First-principles data

Q: What does PBE0-D3(BJ)//ωB97X-D3(BJ) give for gaseous CHF2I (name: difluoroiodomethane)?
A: The vertical IP is 10.11 eV and the adiabatic ionization potential is 9.81 eV.